DFT results

According to PBE+D3(BJ), PtVS<sub>4</sub> [P2/m] has a density of states within about 0.2 eV of the Fermi energy of 0.418 states/eV per atom, a spin polarization near the Fermi level of 75.07 % and a highest spin moment of any atom of 1.138 μ_B.
According to r2SCAN, AgCuPdBi [F-43m] has a density of states within about 0.2 eV of the Fermi energy of 0.276 states/eV per atom and an average Fermi velocity of 8.143 10⁵ m/s.
At the PBE level, Ti<sub>2</sub>PBr [P-6m2] ((0001) biaxial strain, ε = -1%) shows a density of states within about 0.2 eV of the Fermi energy of 0.556 states/eV per atom, an average Fermi velocity of 2.396 10⁵ m/s, an E<sub>strain</sub> of 2.031 meV atom⁻¹ and an average in-plane stress (tensile positive) of -1.835 GPa.
According to LDA, Co<sub>3</sub>Fe [C2/m] has a density of states within about 0.2 eV of the Fermi energy of 1.113 states/eV per atom, an average Fermi velocity of 2.636 10⁵ m/s, a spin polarization near the Fermi level of -46.92 % and a highest spin moment of any atom of 2.425 μ_B.
According to r²SCAN+rVV10, cubic FeLaO<sub>3</sub> [Pm-3m] has a density of states within about 0.2 eV of the Fermi energy of 0.310 states/eV per atom, a spin polarization near the Fermi level of -37.73 % and a highest spin moment of any atom of 3.575 μ_B. Experimentally, FeLaO3 (Pnma) has an ordered moment of 4.6 μB (for Fe).
At the PBE level, InNiCo<sub>2</sub> [I4/mmm] shows a density of states within about 0.2 eV of the Fermi energy of 1.317 states/eV per atom, an average Fermi velocity of 2.237 10⁵ m/s, a spin polarization near the Fermi level of -73.47 % and a highest spin moment of any atom of 1.467 μ_B.
At the LDA level, Co<sub>3</sub>Pd<sub>2</sub>RuSi<sub>3</sub> [Amm2] (sheared by +2.25% between the [001] and [100] axes) shows a density of states within about 0.2 eV of the Fermi energy of 0.994 states/eV per atom, a spin polarization near the Fermi level of -10.54 % and a highest spin moment of any atom of 0.273 μ_B.
According to PBE, AlRuBi<sub>2</sub>O<sub>6</sub> [Fm-3m] (at p = 6 GPa) has a density of states within about 0.2 eV of the Fermi energy of 0.437 states/eV per atom and a spin polarization near the Fermi level of -9.87 %.
According to PBEsol+U, La2MnSnO6 [Fm-3m] (at 10 GPa) (remark: doubtful) has a density of states within about 0.2 eV of the Fermi energy of 0.095 states/eV per atom and a spin polarization near the Fermi level of 53.03 %.
At the PBE level, A15 Mo3Ga [Pm-3n] (at 3 GPa) shows a density of states within about 0.2 eV of the Fermi energy of 0.464 states/eV per atom.
According to revPBE, Re<sub>2</sub>YSiC [Cmcm] ([100] axis strained by +1.5%, remaining dimensions unchanged) has a density of states within about 0.2 eV of the Fermi energy of 0.437 states/eV per atom.
According to r2SCAN, rock-salt SiC has a density of states within about 0.2 eV of the Fermi energy of 0.119 states/eV per atom.
At the LAK level, cubic WLiO<sub>3</sub> [Pm-3m] (remark: doubtful) shows a density of states within about 0.2 eV of the Fermi energy of 0.198 states/eV per atom.
According to revTPSS, Mo<sub>3</sub>Sb<sub>2</sub> [R-3m] (at p = 3 GPa) has a density of states within about 0.2 eV of the Fermi energy of 0.755 states/eV per atom.
According to AM05, NbP [P-6m2] has a density of states within about 0.2 eV of the Fermi energy of 0.259 states/eV per atom, a G<sub>VRH</sub> of 120.7 GPa, a Young's modulus E in the Hill approximation of 301.9 GPa, an elastic stiffness c11 of 281.2 GPa, an elastic stiffness c12 of 123.8 GPa and an elastic stiffness c13 of 160.5 GPa.
According to optB88-vdW, Co<sub>2</sub>Rh<sub>2</sub>Ru<sub>2</sub>TiTa [Pmmm] has a density of states within about 0.2 eV of the Fermi energy of 1.009 states/eV per atom.